First-principles data

According to WC, Cd₂Zn₂Se₃Te (space group Pm, monoclinic) (shear strain of +4.5% between the [001] and [010] directions) has a calculated band gap of 0.50 eV.